Calculated properties

HSE06 on r2SCAN geometries gives an O atom (bonded to 2 Ga and 2 Zn; to 1 Ga and 2 Zn without the defect; 3.00 Å from the defect) at interstitial H (charge -1; as a hydroxyl; nearest metals Zn at 2.3 Å, Ga at 2.5 Å, Zn at 2.8 Å, Ga at 2.9 Å and Ga at 3.2 Å) in InGaZnO4 (amorphous) (remark: such values missed their lab check; a learned potential made the glass; it may ionize in a larger cell; metals trap two of the electrons, and in HSE06 such forms are almost never as stable as charge +1; includes a lasting rearrangement of the glass) an oxygen-17 quadrupolar coupling C_Q of -2.15 MHz.